Σ9 (221)[1-10] symmetric tilt grain boundary in diamond-cubic Ge by DFT (PBEsol) (remark: not checked against measurements) => grain boundary energy per unit area 0.158 J m⁻²